First-principles data

Task: estimate the r²SCAN result for the In_{Hf} defect in polar orthorhombic HfO2 (space group Pca2_1).
Answer: metastable (-/2-) level relative to the valence band maximum 5.18 eV